First-principles data

At the DFT (r2SCAN) level, CuAgCdSnS2Te2 (space group C2) shows a mean Sn-site bond distance (CN = 2) of 2.485 Å.